Calculations on Ta5Rh4Pd (P4/mmm) with r²SCAN yield a first-neighbor distance r(Ta–Rh) of 2.77 Å and a distance between nearest palladium atoms of 2.84 Å.
Calculations on Br2CdSSn (Cmcm) with r2SCAN+rVV10 yield a first-neighbor distance r(Cd–S) of 2.59 Å, a first-neighbor distance r(Sn–S) of 2.66 Å and a first-neighbor distance r(Cd–Br) of 2.84 Å.